At the DFT-r2SCAN level, the (102) surface of ScTc2SiC in Cmcm shows a WF of 4.30 eV.
According to DFT-r2SCAN, the (113) surface of LaRhC in P42/mmc has a WF of 2.70 eV.
According to DFT-PBEsol, the (10-10) surface of Y4NiRh2Pd in R-3m (no spin) has a WF of 3.16 eV.
According to DFT-r2SCAN, the (10-12) surface of WMo3N6 in P63/mcm has a WF of 4.66 eV.